First-principles data

## Ge1 Mg1 N4 Si2 (space group I$\bar{4}$), at 8 GPa
SevenNet-0 (machine-learned potential) results
remark: doubtful: it relaxed to a cell whose proportions differ from the given one's by over 8%
atomic volume: 11 Å³/atom

## Ge2BiSbTe5 (space group R3m), +3% shear strain between [11-20] and [0001]
rev-vdW-DF2 results
elastic strain energy: 1.112 meV/atom
τ$_{shear}$: 0.363 GPa

## Cd3 Se1 Te2 (space group P3m1)
GW (G₀W₀@LDA) results
theoretical E$_{gap}$: 1.0 eV

## ordered Sn$_{0.1}$Si$_{0.4}$Ge$_{0.5}$ (space group I$\bar{4}$m2), -3.6% biaxial strain in the (001) plane, other dimensions held
HSE06 results
remark: doubtful: the step to a band edge, which was taken from another method's bands, may not hold here
theoretical direct gap E$_g$,dir: 0.826 eV

## As2 Au4 P2 Pb1 Si1 (space group Amm2)
LDA results
remark: doubtful: it includes the strain energy of another functional's geometry
enthalpy of formation: 0.1 eV atom⁻¹

## O14 P4 Sr1 V2 (space group P$\bar{1}$)
r2SCAN results
largest on-site spin moment: 1.870 μB

## Mg3 Se1 Te2 (space group P3m1), +1% biaxial strain in the (0001) plane, other dimensions held
HSE06@PBE results
theoretical E$_{gap}$: 2.6 eV

## Ga1 In1 S1 Se1, freestanding sheet
PBE+D3(BJ) results
remark: without LO-TO splitting
highest-frequency Γ mode without LO–TO splitting: 306 cm⁻¹

## C3 Nb2 Ta1 (space group Immm), +1% biaxial strain in the (001) plane
PBE results
lattice parameter a: 3.203 Å
length of lattice vector b: 4.520 Å
c-axis length: 9.462 Å
calculated density: 9.767 g/cm³
mean distance to the closest neighbouring atom: 2.244 Å
d$_{min}$(Ta–first shell): 2.233 Å

## InGaS2, sheet, +3% biaxial strain in its plane
HSE06@PBE results
theoretical E$_{gap}$: 2.3 eV

## Fe5CoB6 (space group Amm2)
PET-OMat-S (machine-learned potential) results
modulus of rigidity (Hill average): 146.8 GPa
VRH Young's modulus: 369.8 GPa

## Cd1 O6 Sn5 (space group Cm), -1.5% uniaxial strain along [100]
PBE+D3(BJ) results
elastic strain energy: 1.115 meV/atom
uniaxial stress σ (positive in tension): -1.287 GPa

## As1 P1 Se2 Te1, freestanding sheet
PBE results
remark: doubtful
electron affinity (EA): 4.6 eV

## h-boron nitride (space group P6$_3$/mmc), -2.25% biaxial strain in the (0001) plane, other dimensions held
rev-vdW-DF2 results
elastic strain energy: 32.75 meV/atom
mean in-plane normal stress in the tension-positive convention: -27.18 GPa

## RuW2NbO8 (space group Cmmm), at 6 GPa
PET-MAD-S 1.6 (machine-learned potential) results
atomic volume: 11 Å³/atom

## Au3 Cu1 (space group Pm$\bar{3}$m), +1% biaxial strain in the (001) plane
PET-OMat-S (machine-learned potential) results
elastic strain energy: 0.606 meV/atom
mean in-plane normal stress in the tension-positive convention: 0.591 GPa

## Cd1 Pb1 S2 (space group R3m)
revPBE results
theoretical direct gap E$_g$,dir: 1.586 eV

## ordered Si$_{0.5}$Ge$_{0.25}$Sn$_{0.25}$ (space group P$\bar{4}$m2), +1.2% biaxial strain in the (001) plane
PBE results
elastic strain energy: 2.543 meV/atom
mean in-plane normal stress in the tension-positive convention: 1.330 GPa

## ordered Al$_{0.75}$In$_{0.25}$As (space group P$\bar{4}$3m), -0.5% uniaxial strain along [110]
GFN1-xTB (tight binding) results
elastic strain energy: 0.075 meV/atom
uniaxial stress σ (positive in tension): -0.254 GPa

## ordered Sn$_{0.25}$Ge$_{0.625}$Si$_{0.125}$ (space group P3m1), +3.6% shear strain between [0001] and [11-20]
r2SCAN results
mean distance to the closest neighbouring atom: 2.502 Å
d$_{min}$(Si–first shell): 2.488 Å
longest Si–neighbour distance in the first coordination sphere: 2.612 Å

## Fe1 Mn3 Sb4 (space group P2/m)
MS2 results
density of electronic states g(E) within roughly 0.2 eV on either side of the Fermi level: 0.448 states/eV per atom
degree of spin polarisation around E$_F$: 14.98 %
largest on-site spin moment: 3.495 μB

## Ag1 Co1 Cu2 (space group Pmmm)
MACE-MPA-0 (machine-learned potential) results
modulus of rigidity (Hill average): 31.42 GPa
VRH Young's modulus: 86.60 GPa
ν (Hill average): 0.378
polycrystalline longitudinal sound velocity: 4.180 km/s
S-wave velocity of the polycrystalline material: 1.851 km/s
θ$_D$ from elastic constants: 262.5 K

## YAuO2 (space group P63/mmc)
PBE results
remark: without LO-TO splitting
highest-frequency Γ mode without LO–TO splitting: 655 cm⁻¹

## copper (Cu) (space group Fm$\bar{3}$m)
PET-OMat-S (machine-learned potential) results
modulus of rigidity (Hill average): 48.92 GPa
VRH Young's modulus: 132.0 GPa
elastic constant C$_{11}$: 177.9 GPa
elastic constant C$_{12}$: 128.9 GPa
elastic constant C$_{44}$: 77.52 GPa
lab value: shear modulus 48.3 GPa (fcc), Young's modulus 124 GPa (wire), C11 169 GPa (fcc), C12 123 GPa (fcc, single crystal, 298 K), C44 75 GPa (cubic, single crystal, 298 K)

## Au1 Cd1 Mg1 Sn1 (space group F$\bar{4}$3m)
SCAN results
theoretical E$_{gap}$: 0.0 eV

## HfZrTiSe6, sheet
vdW-DF-cx results
ionization potential: 5.5 eV

## Ga1 In2 O6 Sc1 (space group P$\bar{6}$m2), at 8 GPa
HSEsol results
theoretical E$_{gap}$: 3.5 eV

## wurtzite aluminum nitride, +2% uniaxial strain along [0001]
PBE results
conduction-band effective mass: 0.29 m_e

## Li7 Nb1 O6 (space group R3)
HSE06 results
theoretical direct gap E$_g$,dir: 5.511 eV

## Mg1 O4 Sn1 Zn2 (space group P$\bar{4}$2m), -1.6% uniaxial strain along [001]
PBEsol results
elastic strain energy: 0.625 meV/atom
uniaxial stress σ (positive in tension): -0.823 GPa

## Ag2 Ni1 O4 (space group I4$_1$/a), on the lattice of NiCu2O4
PBE results
mean distance to the closest neighbouring atom: 1.865 Å
mean distance between the silver site and the 4 closest atoms: 2.004 Å

## cubic CsHgCl3 (space group Pm-3m), +1.5% uniaxial strain along [110], other dimensions held
PBE results
min. optical phonon freq. at Γ (imag. as negative): 33.32 cm⁻¹